compound  space group  functional  average volume per atom [A^3/atom]
C₇H₁₂Ag₃N₃O₆S  P-1  r2SCAN+rVV10  10
Ca₃AuSb  P2₁/m  r2SCAN+rVV10  29
Co3Si  I4/mcm  DFT-r2SCAN  11
ordered Ba₂.₅Ca₀.₅Au₂  C2/m  DFT-r2SCAN  42
C₁₄H₁₈N₁₂NiO₈  P-1  r2SCAN+rVV10  10
Ca₃Ni₄Al₂  C2/m  DFT-r2SCAN  19
Y2SnN  R-3m  DFT-r2SCAN  21
Cs3Y3PuSe8  R-3m  r2SCAN+rVV10  34